Relaxed structures from a DFT study of these cases:
- an O vacancy with added 2 H near the interface of orthorhombic HfO2(100) on amorphous SiO2
- an O vacancy near the interface of orthorhombic HfO2(100) on amorphous SiO2

They can include metastable forms and reference structures, such as a clean host or a free molecule. Learned potentials proposed many of the starting structures, and made any amorphous part.

A periodic cell (H2Hf50O173Si37, charge +3, net moment 1 μB), relaxed in HSE06:
262
Lattice="11.2608 0 0 0.0512 11.2991 0 0 0 25.829" pbc="T T T"
O 9.631 7.959 0.003
O 11.156 10.22 0.038
O 6.707 1.069 0.149
O 2.853 6.006 0.142
O 4.921 7.648 0.203
O 9.264 1.892 0.297
O 0.32 6.744 0.316
O 7.225 8.83 0.273
O 4.85 4.121 0.442
O 2.442 10.909 0.384
Hf 2.409 1.819 0.921
Hf 9.074 4.094 0.931
Hf 1.075 4.936 0.91
Hf 3.534 9.269 1.046
Hf 4.607 5.873 1.242
Hf 11.245 8.557 1.164
Hf 6.799 10.674 1.241
Hf 5.884 2.771 1.347
Hf 10.425 0.591 1.416
Hf 8.188 7.361 1.389
O 4.223 1.582 1.797
O 10.864 3.69 1.845
O 8.75 10.684 1.764
O 6.537 6.167 1.879
O 1.844 8.417 1.898
O 0.94 1.077 2.449
O 7.676 3.309 2.422
O 2.022 3.376 2.438
O 5.331 10.049 2.418
O 9.888 7.888 2.544
O 8.851 5.575 2.577
O 4.154 7.878 2.637
O 6.474 1.002 2.725
O 3.246 5.557 2.653
O 10.998 10.171 2.669
O 0.731 6.103 2.948
O 7.483 8.6 3.011
O 3.023 10.669 3.042
O 9.772 1.603 3.117
O 5.306 3.942 3.064
Hf 4.598 0.495 3.579
Hf 0.268 2.817 3.579
Hf 7.025 5.073 3.615
Hf 2.413 7.278 3.574
Hf 9.232 9.643 3.676
Hf 5.629 8.542 3.943
Hf 7.927 1.794 3.992
Hf 3.427 4.032 3.979
Hf 10.268 6.26 3.981
Hf 1.263 10.816 3.954
O 3.498 1.937 4.49
O 10.317 4.207 4.529
O 5.808 6.483 4.49
O 1.262 8.731 4.514
O 8.077 11.04 4.547
O 0.523 1.264 5.021
O 9.54 8.057 5.043
O 5.052 10.305 5.045
O 7.288 3.54 5.058
O 2.749 5.783 5.1
O 1.676 3.514 5.213
O 8.437 5.791 5.202
O 10.669 10.321 5.244
O 6.159 1.281 5.314
O 3.932 8.037 5.252
O 4.658 4.228 5.729
O 0.17 6.493 5.729
O 6.922 8.779 5.707
O 2.451 11.018 5.74
O 9.135 2.008 5.763
Hf 2.307 1.767 6.235
Hf 9.083 4.055 6.243
Hf 4.568 6.293 6.224
Hf 0.074 8.576 6.215
Hf 6.834 10.834 6.24
Hf 8.098 7.377 6.546
Hf 10.33 0.608 6.557
Hf 5.854 2.854 6.621
Hf 1.36 5.088 6.6
Hf 3.649 9.619 6.587
O 6.407 6.198 7.119
O 4.114 1.736 7.238
O 10.896 3.947 7.184
O 1.905 8.524 7.155
O 8.636 10.787 7.186
O 0.822 1.119 7.582
O 9.858 7.927 7.637
O 7.62 3.423 7.708
O 3.142 5.619 7.662
O 5.416 10.19 7.706
O 8.774 5.652 7.828
O 10.998 10.149 7.796
O 1.988 3.354 7.907
O 4.263 7.932 7.855
O 6.505 1.145 7.951
O 0.769 6.233 8.338
O 9.747 1.731 8.44
O 5.27 3.945 8.418
O 7.51 8.499 8.357
O 3.084 10.77 8.38
Hf 2.479 7.368 8.803
Hf 9.189 9.69 8.825
Hf 4.728 0.619 8.915
Hf 0.179 2.855 8.888
Hf 6.944 5.192 8.853
Hf 10.184 6.4 9.148
Hf 1.218 10.784 9.071
Hf 3.446 3.993 9.249
Hf 5.697 8.647 9.243
Hf 7.903 1.91 9.293
O 5.68 6.581 9.68
O 1.263 8.731 9.708
O 10.388 4.377 9.897
O 3.559 1.931 10.007
O 8.252 11.205 9.979
O 0.658 1.2 10.088
O 2.735 5.759 10.2
O 9.614 8.137 10.239
O 10.671 10.348 10.323
O 7.292 3.691 10.383
O 8.408 5.948 10.377
O 4.99 10.387 10.384
O 3.831 8.124 10.526
O 6.183 1.413 10.582
O 1.623 3.48 10.57
O 6.968 8.942 10.94
O 4.638 4.286 11.032
O 0.137 6.624 11.045
O 9.135 2.213 11.14
O 2.23 10.784 11.094
Hf 4.476 6.332 11.381
Hf 0.113 8.713 11.373
Hf 2.179 1.535 11.453
Hf 9.008 4.263 11.478
Hf 9.964 0.438 11.635
Hf 6.786 10.934 11.645
Hf 1.234 5.153 11.666
Hf 8.2 7.532 11.801
Hf 5.918 3.031 12.03
Hf 3.618 9.594 11.964
O 6.378 6.335 12.123
O 10.843 4.019 12.527
O 0.311 1.482 12.586
O 8.489 11.051 12.598
O 2.847 5.911 12.73
O 9.879 8.159 12.834
O 11.014 10.271 12.905
O 3.421 0.848 12.964
O 8.778 5.792 12.971
O 6.08 1.257 13.071
O 4.596 7.699 13.1
O 5.209 10.33 13.102
O 1.895 3.321 13.237
O 7.452 3.8 13.173
Si 0.291 2.864 13.395
O 4.513 3.359 13.493
Si 6.086 7.205 13.533
O 7.275 8.243 13.502
Si 4.814 0.51 13.762
O 0.801 5.927 13.85
Si 10.286 9.259 13.97
Si 7.79 5.137 14.118
O 2.581 9.86 14.075
H 2.314 10.79 14.122
Si 3.183 3.48 14.344
Si 2.378 6.153 14.287
H 11.268 6.211 14.309
O 6.445 5.983 14.572
O 0.308 8.584 14.727
O 10.989 2.678 14.837
O 2.97 4.907 15.084
O 2.622 7.491 15.113
O 9.195 9.591 15.094
Si 1.816 8.879 15.189
O 4.737 0.678 15.375
O 2.842 2.344 15.432
O 8.675 4.985 15.449
O 0.38 0.299 15.934
Si 11.004 1.768 16.178
Si 4.085 1.839 16.356
O 9.484 7.337 16.382
O 5.012 3.174 16.48
O 9.46 1.55 16.563
Si 9.165 8.923 16.6
O 1.774 9.539 16.644
Si 9.35 5.76 16.724
O 10.763 5.016 17.004
Si 0.539 10.49 17.146
O 7.448 3.082 17.235
O 0.541 2.641 17.266
O 10.426 9.645 17.339
O 7.75 9.127 17.383
Si 6 3.598 17.703
O 3.649 1.393 17.842
Si 8.63 2.17 17.809
Si 11.031 3.811 18.087
O 6.061 5.168 18.105
O 8.586 5.57 18.098
O 0.83 0.016 18.475
O 7.992 0.962 18.642
O 9.673 3.1 18.635
Si 7.029 8.905 18.864
O 5.522 2.757 18.985
Si 7.284 5.808 18.998
O 5.417 9.039 19.134
Si 4.228 1.855 19.317
O 0.655 4.316 19.299
O 7.279 7.378 19.265
O 1.245 6.878 19.643
Si 8.392 0.092 19.94
O 7.746 9.944 19.862
Si 0.306 10.923 19.949
O 0.532 9.346 20.004
O 10.019 11.241 19.989
O 4.703 0.552 20.106
O 3.262 2.666 20.343
Si 1.142 5.421 20.342
O 7.427 5.055 20.403
O 3.049 8.697 20.368
Si 1.516 8.208 20.53
Si 4.652 8.768 20.565
O 2.611 5.095 20.888
O 0.961 0.437 21.122
O 7.97 0.908 21.235
O 5.059 4.338 21.18
O 5.168 7.423 21.309
Si 3.544 3.902 21.392
O 0.159 5.5 21.628
Si 4.673 0.174 21.686
Si 6.552 4.609 21.685
O 5.031 9.902 21.658
O 1.022 7.927 22.049
O 3.247 0.445 22.33
O 7.199 3.26 22.261
Si 7.221 1.665 22.407
Si 1.678 0.651 22.535
O 5.737 1.048 22.525
O 6.46 5.764 22.817
Si 0.416 6.607 22.786
Si 5.44 7.022 22.854
O 3.344 3.664 22.988
O 1.372 2.118 23.143
O 4.059 6.708 23.621
O 1.239 10.864 23.646
O 10.324 6.74 23.651
O 6.157 8.218 23.711
O 8.078 1.392 23.76
O 1.58 6.216 23.825
Si 2.503 2.833 24.092
Si 2.791 6.948 24.62
O 3.313 1.733 24.937
Si 7.9 1.907 25.246
Si 10.127 6.414 25.234
O 2.617 8.467 25.154
Si 5.864 8.674 25.207
Si 1.142 11.054 25.224
O 1.868 3.555 25.465
O 10.622 4.763 25.491
O 7.407 3.402 25.621
O 5.194 10.093 25.62
O 0.585 1.218 25.758
O 8.591 5.869 25.806

A periodic cell (H2Hf50O173Si37, charge +2), relaxed in HSE06:
262
Lattice="11.2608 0 0 0.0512 11.2991 0 0 0 25.829" pbc="T T T"
O 9.633 7.969 0.009
O 11.158 10.224 0.036
O 6.705 1.077 0.151
O 2.859 6.01 0.154
O 4.924 7.648 0.212
O 9.263 1.904 0.3
O 0.322 6.754 0.326
O 7.226 8.838 0.27
O 4.853 4.135 0.438
O 2.44 10.915 0.385
Hf 2.401 1.828 0.929
Hf 9.07 4.107 0.94
Hf 1.077 4.946 0.923
Hf 3.535 9.279 1.06
Hf 11.243 8.568 1.175
Hf 6.797 10.681 1.246
Hf 4.609 5.877 1.264
Hf 10.421 0.601 1.42
Hf 5.879 2.783 1.352
Hf 8.187 7.373 1.396
O 4.218 1.594 1.793
O 10.86 3.701 1.848
O 8.748 10.695 1.76
O 6.54 6.18 1.883
O 1.843 8.426 1.9
O 0.936 1.087 2.448
O 7.669 3.32 2.423
O 2.014 3.387 2.436
O 5.321 10.055 2.412
O 8.848 5.586 2.581
O 4.148 7.884 2.644
O 9.883 7.899 2.551
O 6.466 1.011 2.724
O 3.23 5.566 2.66
O 10.993 10.183 2.67
O 0.724 6.115 2.954
O 7.477 8.618 3.005
O 3.017 10.679 3.035
O 9.767 1.615 3.114
O 5.297 3.968 3.055
Hf 4.591 0.504 3.585
Hf 0.26 2.829 3.589
Hf 7.023 5.086 3.627
Hf 2.408 7.288 3.588
Hf 9.23 9.653 3.688
Hf 7.921 1.803 3.999
Hf 3.419 4.046 3.992
Hf 10.263 6.271 3.996
Hf 5.626 8.551 3.951
Hf 1.258 10.827 3.962
O 3.489 1.952 4.48
O 10.307 4.218 4.528
O 5.804 6.494 4.492
O 1.256 8.743 4.516
O 8.07 11.051 4.541
O 0.514 1.275 5.018
O 9.532 8.069 5.048
O 5.046 10.314 5.034
O 7.278 3.55 5.057
O 2.741 5.796 5.108
O 1.67 3.527 5.215
O 8.431 5.802 5.209
O 10.666 10.331 5.243
O 6.154 1.292 5.311
O 3.93 8.045 5.258
O 4.653 4.242 5.728
O 0.165 6.505 5.733
O 6.918 8.79 5.7
O 2.449 11.032 5.732
O 9.128 2.02 5.759
Hf 2.301 1.78 6.245
Hf 4.558 6.306 6.242
Hf 0.068 8.588 6.231
Hf 6.821 10.845 6.249
Hf 9.072 4.066 6.258
Hf 10.321 0.619 6.567
Hf 5.841 2.863 6.632
Hf 1.355 5.102 6.619
Hf 8.086 7.391 6.564
Hf 3.639 9.63 6.597
O 6.397 6.211 7.123
O 4.109 1.746 7.217
O 10.889 3.96 7.181
O 1.901 8.527 7.154
O 8.63 10.792 7.176
O 0.817 1.13 7.578
O 9.85 7.934 7.64
O 7.608 3.434 7.708
O 3.137 5.633 7.671
O 5.401 10.2 7.681
O 8.759 5.663 7.835
O 10.989 10.162 7.792
O 6.496 1.155 7.949
O 1.978 3.368 7.908
O 4.253 7.946 7.869
O 0.764 6.24 8.344
O 9.735 1.743 8.427
O 5.257 3.954 8.419
O 7.494 8.519 8.355
O 3.072 10.78 8.371
Hf 2.481 7.383 8.833
Hf 9.173 9.701 8.831
Hf 4.723 0.622 8.928
Hf 0.173 2.861 8.897
Hf 6.93 5.204 8.872
Hf 1.212 10.79 9.082
Hf 10.177 6.403 9.159
Hf 7.892 1.923 9.303
Hf 3.436 3.996 9.273
Hf 5.676 8.67 9.275
O 5.669 6.588 9.694
O 1.233 8.735 9.688
O 10.359 4.373 9.879
O 3.527 1.937 9.978
O 8.235 11.219 9.959
O 0.634 1.205 10.082
O 2.724 5.77 10.215
O 9.599 8.143 10.242
O 5.051 10.41 10.325
O 10.652 10.355 10.31
O 7.279 3.706 10.387
O 8.4 5.958 10.384
O 6.165 1.441 10.588
O 1.607 3.491 10.575
O 3.822 8.14 10.566
O 4.623 4.285 11.039
O 0.111 6.607 11.042
O 6.974 8.935 10.955
O 9.122 2.22 11.129
O 2.223 10.787 11.089
Hf 4.465 6.348 11.404
Hf 0.089 8.712 11.366
Hf 2.17 1.522 11.466
Hf 9.002 4.267 11.478
Hf 9.951 0.441 11.63
Hf 6.751 10.942 11.638
Hf 1.232 5.16 11.69
Hf 8.196 7.537 11.824
Hf 5.904 3.034 12.056
O 6.378 6.323 12.136
Hf 3.492 9.571 12.144
H 1.852 8.352 12.195
O 10.834 4.018 12.525
O 0.295 1.492 12.582
O 8.472 11.053 12.575
O 2.848 5.894 12.756
O 3.486 0.944 12.893
O 9.889 8.15 12.854
O 10.992 10.278 12.869
O 8.781 5.788 12.977
O 6.095 1.264 13.091
O 4.599 7.662 13.141
O 5.21 10.344 13.075
O 1.885 3.328 13.239
O 7.466 3.789 13.178
Si 0.283 2.866 13.4
O 4.523 3.406 13.522
O 7.274 8.224 13.531
Si 6.09 7.178 13.556
Si 4.805 0.514 13.754
O 0.784 5.927 13.869
Si 10.328 9.267 13.973
O 2.697 9.783 13.969
Si 7.805 5.121 14.124
H 0.036 6.412 14.228
Si 3.173 3.487 14.347
Si 2.365 6.158 14.316
O 6.462 5.957 14.591
O 0.368 8.624 14.695
O 10.983 2.688 14.847
O 2.934 4.895 15.107
Si 1.921 8.946 15.083
O 9.234 9.596 15.1
O 2.601 7.465 15.168
O 4.74 0.686 15.368
O 2.834 2.342 15.427
O 8.699 4.966 15.45
O 0.341 0.307 15.942
Si 10.984 1.771 16.183
Si 4.075 1.835 16.343
O 9.513 7.328 16.364
O 4.996 3.177 16.484
O 9.434 1.578 16.569
Si 9.222 8.918 16.599
O 1.85 9.588 16.565
Si 9.368 5.756 16.713
O 10.771 5.013 17.03
Si 0.604 10.474 17.107
O 7.432 3.106 17.247
O 0.521 2.626 17.291
O 10.497 9.61 17.337
O 7.809 9.123 17.4
Si 5.979 3.615 17.702
O 3.645 1.397 17.837
Si 8.612 2.191 17.818
Si 11.023 3.805 18.106
O 6.045 5.186 18.106
O 8.577 5.586 18.078
O 0.963 11.261 18.465
O 7.963 0.99 18.659
O 9.655 3.112 18.655
Si 7.066 8.911 18.868
O 5.505 2.778 18.99
Si 7.283 5.817 18.986
O 5.449 9.051 19.137
Si 4.218 1.862 19.308
O 0.648 4.306 19.322
O 7.292 7.383 19.283
O 1.241 6.878 19.652
Si 8.418 0.107 19.93
O 7.78 9.954 19.869
Si 0.332 10.921 19.922
O 10.05 11.283 19.906
O 4.699 0.558 20.096
O 0.513 9.342 20.053
O 3.255 2.666 20.346
O 3.056 8.701 20.346
O 7.423 5.053 20.388
Si 1.141 5.421 20.35
Si 1.524 8.209 20.536
Si 4.661 8.774 20.554
O 2.615 5.099 20.89
O 0.965 0.439 21.113
O 5.058 4.333 21.189
O 8.029 0.897 21.256
O 5.165 7.43 21.31
Si 3.541 3.9 21.395
O 0.166 5.502 21.643
Si 4.676 0.181 21.675
Si 6.556 4.609 21.674
O 5.028 9.908 21.652
O 1.065 7.915 22.064
O 7.213 3.259 22.242
O 3.254 0.458 22.329
Si 7.243 1.665 22.399
Si 1.68 0.656 22.528
O 5.757 1.048 22.5
O 6.467 5.767 22.805
Si 0.435 6.607 22.801
Si 5.441 7.022 22.853
O 3.339 3.666 22.991
O 1.368 2.122 23.138
O 4.065 6.701 23.625
O 1.244 10.871 23.644
O 10.339 6.755 23.659
O 6.154 8.217 23.715
O 8.079 1.404 23.766
O 1.589 6.206 23.844
Si 2.494 2.837 24.096
Si 2.801 6.948 24.631
O 3.304 1.738 24.939
Si 10.131 6.425 25.242
O 2.628 8.469 25.155
Si 5.861 8.675 25.213
Si 1.143 11.06 25.224
Si 7.898 1.918 25.253
O 1.862 3.562 25.468
O 10.622 4.775 25.497
O 7.405 3.414 25.623
O 5.192 10.096 25.618
O 0.582 1.224 25.755
O 8.592 5.881 25.808

A periodic cell (H2Hf50O173Si37, charge +2), relaxed in HSE06:
262
Lattice="11.2608 0 0 0.0512 11.2991 0 0 0 25.829" pbc="T T T"
O 9.616 7.959 0.007
O 11.139 10.213 0.036
O 6.689 1.069 0.146
O 2.849 6 0.134
O 4.913 7.643 0.23
O 9.249 1.889 0.29
O 0.309 6.747 0.317
O 7.212 8.834 0.277
O 4.846 4.126 0.412
O 2.42 10.902 0.389
Hf 2.385 1.811 0.929
Hf 9.057 4.095 0.927
Hf 1.069 4.937 0.909
Hf 3.522 9.273 1.068
Hf 11.222 8.557 1.174
Hf 6.778 10.676 1.247
Hf 5.863 2.773 1.334
Hf 4.593 5.856 1.253
Hf 10.404 0.588 1.415
Hf 8.168 7.365 1.393
O 4.203 1.592 1.795
O 10.845 3.695 1.837
O 8.729 10.687 1.76
O 6.523 6.173 1.873
O 1.825 8.414 1.888
O 0.915 1.077 2.445
O 7.648 3.312 2.409
O 1.993 3.373 2.429
O 5.305 10.046 2.416
O 9.861 7.893 2.549
O 3.188 5.555 2.625
O 8.827 5.577 2.578
O 6.448 1.005 2.718
O 4.12 7.882 2.674
O 10.976 10.173 2.669
O 0.694 6.115 2.944
O 5.273 3.983 3.025
O 7.457 8.606 3.012
O 3 10.676 3.03
O 9.748 1.61 3.106
Hf 4.577 0.496 3.586
Hf 0.238 2.822 3.58
Hf 7.005 5.082 3.613
Hf 2.37 7.274 3.578
Hf 9.207 9.649 3.685
Hf 7.903 1.796 3.989
Hf 3.397 4.039 3.965
Hf 10.235 6.27 3.991
Hf 5.607 8.545 3.964
Hf 1.244 10.821 3.96
O 3.471 1.948 4.47
O 10.288 4.217 4.518
O 5.793 6.485 4.487
O 1.243 8.741 4.51
O 8.051 11.048 4.537
O 0.499 1.27 5.013
O 7.261 3.547 5.041
O 9.51 8.067 5.048
O 5.024 10.308 5.039
O 2.727 5.785 5.074
O 1.652 3.521 5.201
O 8.412 5.803 5.22
O 10.647 10.33 5.238
O 6.135 1.287 5.301
O 3.945 8.03 5.32
O 9.111 2.019 5.747
O 4.643 4.237 5.696
O 0.152 6.511 5.714
O 6.907 8.793 5.708
O 2.439 11.028 5.733
Hf 2.289 1.776 6.235
Hf 9.054 4.062 6.249
Hf 4.553 6.27 6.233
Hf 0.039 8.592 6.223
Hf 6.803 10.844 6.252
Hf 10.303 0.62 6.562
Hf 5.834 2.863 6.616
Hf 1.332 5.098 6.586
Hf 8.063 7.397 6.576
Hf 3.623 9.627 6.624
O 6.373 6.236 7.136
O 1.87 8.525 7.135
O 4.097 1.766 7.202
O 10.87 3.963 7.159
O 8.615 10.797 7.173
O 0.801 1.14 7.573
O 3.102 5.645 7.625
O 9.826 7.94 7.645
O 7.598 3.435 7.695
O 5.384 10.207 7.684
O 10.973 10.165 7.794
O 6.482 1.168 7.937
O 1.963 3.381 7.898
O 8.734 5.671 7.856
O 4.189 7.992 8.007
O 0.718 6.243 8.318
O 9.73 1.75 8.407
O 5.247 3.991 8.375
O 7.467 8.538 8.387
O 3.048 10.812 8.369
Hf 2.388 7.37 8.805
Hf 9.151 9.706 8.841
Hf 4.711 0.637 8.91
Hf 0.16 2.893 8.884
Hf 6.927 5.2 8.876
Hf 1.185 10.838 9.076
Hf 10.138 6.428 9.185
Hf 7.897 1.914 9.29
Hf 3.433 4.018 9.254
Hf 5.663 8.683 9.343
O 5.718 6.603 9.727
O 1.261 8.774 9.709
O 10.353 4.393 9.864
O 8.188 11.205 9.943
O 3.519 1.957 9.961
O 0.617 1.269 10.084
O 2.78 5.815 10.166
O 9.57 8.157 10.259
O 10.638 10.383 10.313
O 5.059 10.46 10.315
O 7.319 3.703 10.369
O 8.386 5.972 10.44
O 6.176 1.464 10.587
O 1.624 3.546 10.578
O 3.993 8.197 10.889
O 4.693 4.249 10.972
O 0.135 6.641 11.016
O 2.141 10.877 11.043
O 9.159 2.213 11.098
O 6.959 8.917 11.054
Hf 2.16 1.606 11.447
Hf 4.527 6.291 11.407
Hf 0.052 8.721 11.365
Hf 9.041 4.257 11.47
Hf 6.747 10.939 11.644
Hf 9.973 0.454 11.663
Hf 1.264 5.221 11.739
Hf 8.124 7.504 11.943
Hf 5.967 3.008 12.037
H 1.832 8.44 12.177
Hf 3.384 9.762 12.152
O 6.34 6.213 12.275
O 0.298 1.524 12.598
O 10.887 4.073 12.555
O 2.985 5.761 12.622
O 8.474 11.068 12.572
O 3.468 0.76 12.833
O 9.843 8.159 12.869
O 10.993 10.263 12.886
O 8.813 5.732 12.999
O 6.078 1.21 13.071
O 5.22 10.264 13.094
O 1.936 3.313 13.231
O 7.625 3.646 13.177
Si 0.327 2.902 13.416
O 4.541 3.284 13.442
Si 4.804 0.448 13.749
O 7.155 8.019 13.704
O 1.151 6.074 13.787
Si 6.098 6.841 13.821
O 4.497 7.053 13.78
Si 10.335 9.248 13.997
O 2.703 9.701 14.017
Si 8.002 4.93 14.18
Si 2.885 6.318 14.234
Si 3.236 3.516 14.322
H 0.449 6.429 14.338
O 6.636 5.623 14.745
O 0.361 8.616 14.735
O 11.041 2.737 14.865
O 3.199 4.946 15.034
O 9.21 9.572 15.095
Si 1.917 8.903 15.167
O 2.591 7.455 15.345
O 4.705 0.662 15.353
O 2.859 2.391 15.416
O 8.973 4.852 15.454
O 0.345 0.326 15.925
Si 11.025 1.801 16.186
Si 4.075 1.831 16.335
O 9.525 7.312 16.385
O 5.051 3.128 16.478
O 9.471 1.621 16.554
Si 9.204 8.901 16.596
O 1.818 9.616 16.617
Si 9.466 5.737 16.746
Si 0.561 10.504 17.11
O 10.875 5.073 17.174
O 0.57 2.64 17.297
O 7.467 3.089 17.285
O 10.453 9.639 17.333
O 7.784 9.098 17.382
Si 6.001 3.575 17.715
O 3.624 1.404 17.827
Si 8.666 2.187 17.833
O 8.567 5.54 18.038
O 6.044 5.145 18.128
Si 11.092 3.792 18.163
O 0.809 0.035 18.459
O 8.06 0.946 18.644
O 9.708 3.101 18.679
Si 7.056 8.879 18.853
O 5.519 2.725 18.993
Si 7.298 5.785 18.975
O 5.442 9.006 19.127
Si 4.206 1.843 19.305
O 7.31 7.353 19.263
O 0.722 4.219 19.404
O 1.266 6.83 19.657
Si 8.422 0.065 19.944
O 0.587 9.323 19.95
O 7.755 9.929 19.855
Si 0.332 10.897 19.929
O 4.648 0.521 20.085
O 10.041 11.178 20.052
O 3.27 2.665 20.355
O 7.453 5.04 20.389
Si 1.176 5.388 20.387
O 3.078 8.655 20.378
Si 1.538 8.18 20.514
Si 4.681 8.744 20.56
O 2.647 5.102 20.953
O 1.002 0.401 21.107
O 7.981 0.889 21.231
O 5.088 4.315 21.191
O 5.2 7.409 21.316
Si 3.573 3.886 21.413
O 5.061 9.892 21.642
Si 4.671 0.157 21.667
Si 6.584 4.601 21.677
O 0.171 5.49 21.655
O 1.01 7.933 22.031
O 7.237 3.253 22.254
O 3.261 0.402 22.358
Si 7.228 1.656 22.392
Si 1.69 0.627 22.532
O 5.732 1.062 22.479
O 6.488 5.753 22.815
Si 0.416 6.621 22.791
Si 5.458 7.004 22.862
O 3.376 3.636 23.008
O 1.389 2.101 23.129
O 4.075 6.688 23.627
O 1.224 10.855 23.646
O 10.323 6.755 23.655
O 6.157 8.203 23.729
O 8.058 1.37 23.759
O 1.585 6.239 23.823
Si 2.507 2.816 24.098
Si 2.804 6.951 24.62
O 3.303 1.716 24.952
O 2.637 8.47 25.149
Si 7.885 1.902 25.24
Si 10.118 6.417 25.236
Si 5.847 8.666 25.221
Si 1.125 11.047 25.224
O 1.858 3.547 25.461
O 10.611 4.766 25.486
O 7.397 3.4 25.605
O 5.178 10.089 25.622
O 0.566 1.212 25.751
O 8.58 5.871 25.806
